Calculated properties

Calculations on a shorted Ga0.67Sc0.33N thin-film capacitor (wurtzite structure, (0001) orientation) with TiB2(0001) electrodes terminated by boron (8 cation planes thick, ordered alloy with zigzag chains of the rarer cation, AlB2-type TiB2 strained to fit the film, single domain) with HSE06 band edges on the r²SCAN+rVV10 line-up (remark: this method missed its lab check; the electrode is strained by up to 5.3%; an electrode reconstructed; an interface reacted) yield an electron barrier (interface that the polarization points away from) of 2.01 eV, an electron barrier (interface that the polarization points toward) of 2.95 eV, a hole barrier (interface that the polarization points away from) of 2.29 eV and a hole barrier (interface that the polarization points toward) of 1.35 eV.
With RPBE on r²SCAN+rVV10 geometries, we obtain for a zero-bias junction of FE Hf0.5Zr0.5O2(001) (Pca2_1) with Ti-terminated TiN(111) on both sides (8 cation planes thick, ordered alloy, rock-salt TiN strained to fit the film, abrupt single-domain model, polarization counted from cubic fluorite, with Y in place of all the outermost cations and 1/2 O removed for each outermost cation at its top interface, polarized toward the top interface) (remark: the same calculation in HSE06 missed its lab check) an electron barrier (interface that the polarization points away from) of 0.72 eV, an electron barrier (interface that the polarization points toward) of 0.47 eV, a hole barrier (interface that the polarization points away from) of 3.42 eV and a hole barrier (interface that the polarization points toward) of 3.67 eV.
With PBEsol with a finer k-mesh on r²SCAN+rVV10 geometries, we obtain for the short-circuited Ru/wz-AlN/Ru heterostructure with all layers (0001)-oriented (8 cation planes thick, hcp Ru strained to fit the film, abrupt single-domain model, with 2/3 N added for each outermost cation at its top interface, polarized toward the top interface) (remark: the same calculation in HSE06 missed its lab check) an electron barrier (interface that the polarization points away from) of 2.61 eV, an electron barrier (interface that the polarization points toward) of 2.53 eV, a hole barrier (interface that the polarization points away from) of 1.61 eV and a hole barrier (interface that the polarization points toward) of 1.69 eV.
With HSE06 band edges on the r²SCAN+rVV10 line-up, we obtain for a shorted capacitor of polar (Pca21) HfO2 (001) between Ti-ended TiN(111) electrodes (8 cation planes thick, rock-salt TiN strained to fit the film, abrupt single-domain model, polarization counted from cubic fluorite, with 1/2 O added for each outermost cation at its top interface, polarized away from the top interface) (remark: this method missed its lab check) an electron barrier (interface that the polarization points away from) of 1.40 eV, an electron barrier (interface that the polarization points toward) of 1.75 eV, a hole barrier (interface that the polarization points away from) of 4.75 eV and a hole barrier (interface that the polarization points toward) of 4.41 eV.
Calculations on a ferroelectric Pca2_1 Hf0.5Zr0.5O2(001) film sandwiched between W(110) electrodes under short-circuit conditions (8 cation planes thick, ordered alloy, bcc W strained to fit the film, abrupt single-domain model, polarization counted from cubic fluorite, with Nb in place of the metal of the electrode's first plane at its top interface, polarized toward the top interface) with r²SCAN+rVV10 (remark: the same calculation in HSE06 missed its lab check) yield an electron barrier (interface that the polarization points away from) of 1.46 eV, an electron barrier (interface that the polarization points toward) of 1.20 eV, a hole barrier (interface that the polarization points away from) of 3.16 eV and a hole barrier (interface that the polarization points toward) of 3.42 eV.
Calculations on a shorted capacitor of polar (Pca21) Hf0.5Zr0.5O2 (001) between RuAl(110) electrodes (8 cation planes thick, ordered alloy, CsCl-type RuAl strained to fit the film, abrupt single-domain model, polarization counted from cubic fluorite, with 1/2 O removed and 1/2 F added for each outermost cation at its top interface, polarized toward the top interface) with HSE06 band edges on the r²SCAN+rVV10 line-up (remark: this method missed its lab check) yield an electron barrier (interface that the polarization points away from) of 2.12 eV, an electron barrier (interface that the polarization points toward) of 2.68 eV, a hole barrier (interface that the polarization points away from) of 3.66 eV and a hole barrier (interface that the polarization points toward) of 3.10 eV.
With PBEsol in Quantum ESPRESSO on r²SCAN+rVV10 geometries, we obtain for a metal-ferroelectric-metal stack of (001)-oriented P4mm BaTiO3 and Au(001) electrodes at zero bias (17 cation planes thick, ending in BaO, fcc Au strained to fit the film, abrupt single-domain model) (remark: the same calculation in HSE06 missed its lab check) an electron barrier (interface that the polarization points away from) of 1.20 eV, an electron barrier (interface that the polarization points toward) of 0.78 eV, a hole barrier (interface that the polarization points away from) of 0.62 eV and a hole barrier (interface that the polarization points toward) of 1.04 eV.
With HSE06 band edges on the r²SCAN+rVV10 line-up, we obtain for a shorted capacitor of polar (Pca21) HfO2 (111) between Ru(0001) electrodes (6 cation planes thick, hcp Ru strained to fit the film, abrupt single-domain model, polarization counted from cubic fluorite, with 1/2 O removed and 1/2 F added for each outermost cation at its top interface, polarized toward the top interface) (remark: this method missed its lab check) an electron barrier (interface that the polarization points away from) of 2.50 eV, an electron barrier (interface that the polarization points toward) of 2.63 eV, a hole barrier (interface that the polarization points away from) of 3.59 eV and a hole barrier (interface that the polarization points toward) of 3.46 eV.
Calculations on a metal-ferroelectric-metal stack of (001)-oriented P4mm PbTiO3 and Pt(001) electrodes at zero bias (17 cation planes thick, ending in TiO2, fcc Pt strained to fit the film, abrupt single-domain model, with Al in place of all the outermost cations at its top interface, polarized toward the top interface) with TASK on r²SCAN+rVV10 geometries (remark: the same calculation in HSE06 missed its lab check; carriers spilled into the film in r2SCAN+rVV10, so barriers and fields reflect a pinned band edge, not the interface) yield an electron barrier (interface that the polarization points away from) of 0.99 eV, an electron barrier (interface that the polarization points toward) of -0.10 eV, a hole barrier (interface that the polarization points away from) of 1.53 eV and a hole barrier (interface that the polarization points toward) of 2.62 eV.
Calculations on a shorted capacitor of wurtzite ZnO (0001) between Ta-ended TaC(111) electrodes (8 cation planes thick, rock-salt TaC strained to fit the film, single domain) with RPBE on r²SCAN+rVV10 geometries (remark: the same calculation in HSE06 missed its lab check; an interface reacted; sensitive to the k-mesh; carriers spilled into the film in r2SCAN+rVV10, so barriers and fields reflect a pinned band edge, not the interface) yield an electron barrier (interface that the polarization points away from) of -1.00 eV, an electron barrier (interface that the polarization points toward) of -0.15 eV, a hole barrier (interface that the polarization points away from) of 1.91 eV and a hole barrier (interface that the polarization points toward) of 1.05 eV.
With LDA on r²SCAN+rVV10 geometries, we obtain for (0001)-oriented wurtzite Al0.67Sc0.33N between shorted (111)-oriented platinum electrodes (8 cation planes thick, ordered alloy with zigzag chains of the rarer cation, fcc Pt strained to fit the film, abrupt single-domain model, with W in place of the metal of the electrode's first plane at its top interface, polarized toward the top interface) (remark: the same calculation in HSE06 missed its lab check; an electrode reconstructed) an electron barrier (interface that the polarization points away from) of 1.47 eV, an electron barrier (interface that the polarization points toward) of 1.20 eV, a hole barrier (interface that the polarization points away from) of 1.24 eV and a hole barrier (interface that the polarization points toward) of 1.51 eV.
With r²SCAN+rVV10, we obtain for a short-circuited asymmetric capacitor of tetragonal PbTiO3 (001) (P4mm) on SrRuO3(001) with SrO termination, topped by Ag(001) (17 cation planes thick, ending in TiO2, cubic perovskite SrRuO3 and fcc Ag strained to fit the film, abrupt single-domain model, polarized away from the top interface) (remark: the same calculation in HSE06 missed its lab check; the top electrode is strained by up to 5.0%; sensitive to the k-mesh; carriers spilled into the film in r2SCAN+rVV10, so barriers and fields reflect a pinned band edge, not the interface) an electron barrier (interface that the polarization points away from) of 0.89 eV, an electron barrier (interface that the polarization points toward) of -0.38 eV, a hole barrier (interface that the polarization points away from) of 1.09 eV and a hole barrier (interface that the polarization points toward) of 2.36 eV.